First-principles data

BaSr3Ti4O12 in P4/mmm, (101) surface, ending in half a plane of SrO over TiO2, SrO, TiO2 and BaO by r²SCAN → surface formation energy 1.20 J/m²
VP4 (vanadium tetraphosphide) in C2/c, (010)-oriented surface, terminated by 2 P, with 2 P and V beneath by r²SCAN → surface formation energy 1.32 J/m²
UPdSb (10-10) in P63/mmc, terminated by half a plane of U, with PdSb beneath by r²SCAN → surface formation energy 1.30 J/m²
ThP7 (thorium heptaphosphide) in P212121, (010)-oriented surface, P-terminated, with half a plane of P and 3 P beneath by r²SCAN → surface formation energy 0.73 J/m²
Gd2Ir3Al9 (100) in Cmcm, GdIrAl2-terminated, with Al beneath by r²SCAN → surface formation energy 1.83 J/m²
La2Ru2Ga3 (001) in P-1, Ga-terminated, with La beneath by r²SCAN → surface formation energy 1.16 J/m²
MnFeAl2 in I4/mmm, (001) surface, ending in half a plane of Al over MnFe by r²SCAN → surface formation energy 2.34 J/m²
HoRuSi (101) in Pnma, Ho-terminated, with HoSi beneath by r²SCAN → surface formation energy 1.33 J/m²
KHgSbS3 (111) in C2/c, S-terminated, with Hg beneath by r2SCAN+rVV10 → surface formation energy 0.33 J/m²
Ti4NiIr3 (101) in I4/mmm, terminated by half a plane of Ni, with Ti beneath by r²SCAN → surface formation energy 2.15 J/m²
MgHf2Pt2 (100) in P4/mbm, terminated by half a plane of Mg, with Pt beneath by r²SCAN → surface formation energy 1.78 J/m²
ScCrPd6 (112) in P4/mmm, ScCrPd6-terminated, with ScCrPd6 beneath by r²SCAN → surface formation energy 1.56 J/m²
WTeO6 (10-10) in R-3, terminated by 2 O, with WTeO2 beneath by r²SCAN → surface formation energy 1.06 J/m²
alpha-copper niobate (010), terminated by half a plane of Cu, with O, O, Nb, O, O, Nb, O, O and Cu beneath by r²SCAN → surface formation energy 0.86 J/m²
LiYbAs (001) in Pnma, Li-terminated, with As beneath by r²SCAN → surface formation energy 1.06 J/m²
Mg2RhPt in Fm-3m, (111) surface, ending in half a plane of Rh over Mg by r²SCAN → surface formation energy 1.99 J/m²
Ca3Ga2O6 (101) in I4/mmm, GaO-terminated, with O beneath by r²SCAN → surface formation energy 0.87 J/m²
SrFe2As2 (Sr-122) in I4/mmm, (101)-oriented surface, terminated by half a plane of Sr, with Fe beneath by r²SCAN → surface formation energy 1.00 J/m²
Cu2CdSiS4 (110) in Pmn21, CdS-terminated, with CuS beneath by r²SCAN → surface formation energy 0.33 J/m²
YbCuW2O8 (011) in P2/c, terminated by O (out of CuO), with half a plane of O, Cu (out of CuO) and W beneath by r²SCAN → surface formation energy 0.73 J/m²
MgCdTe2 in R3m, (11-20) surface, ending in MgCdTe2 over MgCdTe2 by r2SCAN+rVV10 → surface formation energy 0.42 J/m²
Ta2CoAl3 (01-12) in R-3m, terminated by half a plane of Al, with Ta beneath by r²SCAN → surface formation energy 2.65 J/m²
La3InS6 (010) in P21212, terminated by half a plane of In, with S beneath by r²SCAN → surface formation energy 0.81 J/m²
ZrRu3C (110) in Pm-3m, terminated by half a plane of Ru, with ZrRuC beneath by r²SCAN → surface formation energy 2.86 J/m²
BaVS3 (barium vanadium sulfide) in Cc, (010)-oriented surface, S-terminated, with Ba beneath by r²SCAN → surface formation energy 0.36 J/m²
PbTiO3 in P2/c, (100) surface, ending in half a plane of Pb over O by r²SCAN → surface formation energy 0.59 J/m²
Nb4Mo3Ru in Pmmm, (011) surface, ending in half a plane of NbRu over NbMo by r²SCAN → surface formation energy 3.15 J/m²
BaSr3Bi2O (110) in I4mm, terminated by half a plane of Sr, with BaSrBi2O beneath by r2SCAN+rVV10 → surface formation energy 0.72 J/m²
YbMg2Bi2 in P-3m1, (10-11) surface, ending in Mg over Bi by r2SCAN+rVV10 → surface formation energy 0.55 J/m²
NbF4 (niobium tetrafluoride) in I4/mmm, (001)-oriented surface, F-terminated, with NbF2 beneath by r2SCAN+rVV10 → surface formation energy 0.23 J/m²
Cu3Si (tricopper silicide) in Pmmn, (010)-oriented surface, terminated by half a plane of CuSi, with 2 Cu beneath by r²SCAN → surface formation energy 1.47 J/m²
α-CoC2O4·2H2O (100), H-terminated, with O beneath by r2SCAN+U+rVV10 → surface formation energy 0.30 J/m²